Simulation summary

1. alpha-aluminum(III) oxide, Hf-Si pair (Hf_Al–Si_Al), charge -1, spin 1/2, about C3 symmetry, nucleus: Al with 6 O at 1.78 to 1.99 Å, 3.0 Å from the atom with the most spin, mean of 3 alike: PBEsol on HSE06 geometries (remark: this charge is never the stable one) quadrupole coupling eQVzz/h of ²⁷Al -5.40 MHz, net spin on the atom (in its Voronoi cell) 0.003 electrons